interstitial hydrogen close to the interface of o-HfO2(100) with amorphous SiO2, 0.9 Å inside a-SiO2 from interface 1, coordinated by 1 O (q = +1) or 1 Si (q = -1); hybrid DFT (HSE06) (remark: one site in one model; a metastable level; the H stays a proton, with its electrons on the stack's own atoms; this method missed its lab check); transition level above valence band of orthorhombic HfO2 (+1/0): 5.77 eV; transition level below conduction band of orthorhombic HfO2 (+1/0): 0.26 eV; transition level above valence band of amorphous SiO2 (+1/0): 6.32 eV; transition level below conduction band of amorphous SiO2 (+1/0): 1.15 eV; transition level above valence band of orthorhombic HfO2 (0/-1): 2.25 eV; transition level below conduction band of orthorhombic HfO2 (0/-1): 3.78 eV
O vacancy near the o-HfO2(100)/a-Al2O3 interface, 2.8 Å into orthorhombic HfO2 from interface 2, site bonded to 4 Hf; HISS (remark: one site in one model; a metastable level in HSE06; the same calculation in HSE06 missed its lab check); transition level above valence band of orthorhombic HfO2 (+1/0): 4.37 eV